cubic BN (F-43m) doped with C on 3.12% of the N sites (2.7×10²¹ cm⁻³), periodic array of neutral dopants, at the undoped r2SCAN lattice, a competing form, site symmetry 3m / DFT-r2SCAN (remark: not checked against measurements) / energy relative to the preferred form with site symmetry -43m -0.01 eV / mean nearest-neighbor distance of C 1.597 Å / shortest nearest-neighbor distance of C 1.557 Å / longest nearest-neighbor distance of C 1.719 Å / displacement of C from the lattice site 0.08 Å / magnetic moment per dopant 1 μB